First-principles data

Calculations on a substitutional Mo impurity at the Ti site in D022 titanium trialuminide (1 of 9 replaced) with SOGGA yield an electronic density of states near the Fermi level (within about 0.4 eV) of 0.401 states/eV per atom.
With HSE06, we obtain for a substitutional Y impurity at the Ba site in BaNi3 (P6_3/mmc, hexagonal) (1 of 8 replaced) an electronic density of states near the Fermi level (within about 0.4 eV) of 0.540 states/eV per atom.
With AM05, we obtain for Sr4IrS6 (R-3c) (remark: doubtful: the average over energy may be far from the value at the Fermi level itself, and can even change the other way) an electronic density of states near the Fermi level (within about 0.4 eV) of 0.537 states/eV per atom.
With HSE06, we obtain for a substitutional Sn impurity at the Ta site (site 2 of 2) in 6R-tantalum disulphide (1 of 8 replaced) an electronic density of states near the Fermi level (within about 0.4 eV) of 0.325 states/eV per atom.
With r2SCAN, we obtain for a neutral Hf monovacancy (site 1 of 3) in Hf5ZrRu6 (Cmmm, orthorhombic) (simulation box of 36 atoms) an electronic density of states near the Fermi level (within about 0.4 eV) of 0.269 states/eV per atom.
With HSE06, we obtain for a neutral Ga antisite on the W site in WCo2Ga (P4/mmm, tetragonal) (simulation box of 32 atoms) an electronic density of states near the Fermi level (within about 0.4 eV) of 0.299 states/eV per atom.
With optB88-vdW, we obtain for a substitutional Pb impurity at the Ta site in 2H-tantalum(IV) selenide (P6_3/mmc, hexagonal) (Pb doping level: 25%) an electronic density of states near the Fermi level (within about 0.4 eV) of 0.704 states/eV per atom.
With vdW-DF3-opt1, we obtain for a substitutional Hf impurity at the vanadium site in VRu2Zn (P4/mmm, tetragonal) (Hf doping level: 25%) an electronic density of states near the Fermi level (within about 0.4 eV) of 0.779 states/eV per atom.
Calculations on Mo substituting for W in WTi2SiC4 (P3m1) (1 in 4) with r2SCAN yield an electronic density of states near the Fermi level (within about 0.4 eV) of 0.326 states/eV per atom.
With rev-vdW-DF2, we obtain for Ti substituting for Si in FeSi2 (P4/mmm) (1 in 16) an electronic density of states near the Fermi level (within about 0.4 eV) of 0.443 states/eV per atom.
Calculations on a neutral Pt vacancy in Mg8ScPt6 (R-3) (30-atom cell) with PBEsol yield an electronic density of states near the Fermi level (within about 0.4 eV) of 0.395 states/eV per atom.
Calculations on a substitutional Ga impurity at the Zn site in Ti2Pt3Zn2 (R-3m, rhombohedral) (1 of 8 replaced) with HSE06 yield an electronic density of states near the Fermi level (within about 0.4 eV) of 0.404 states/eV per atom.
Calculations on TaNb2WS8 (R3m) with rVV10 yield an electronic density of states near the Fermi level (within about 0.4 eV) of 0.539 states/eV per atom.
With AM05, we obtain for a substitutional Y impurity at the Ca site (8-fold site) in Ca2Ir2GaSi (P4mm, tetragonal) (1 of 8 replaced) an electronic density of states near the Fermi level (within about 0.4 eV) of 0.450 states/eV per atom.
With r2SCAN, we obtain for a substitutional Hf impurity at the Mo site in beta-molybdenum digermanide (1 of 16 replaced) an electronic density of states near the Fermi level (within about 0.4 eV) of 0.262 states/eV per atom.
With AM05, we obtain for a neutral Cu monovacancy in Y2NiCuC (P4/mmm, tetragonal) (simulation box of 30 atoms) an electronic density of states near the Fermi level (within about 0.4 eV) of 0.645 states/eV per atom.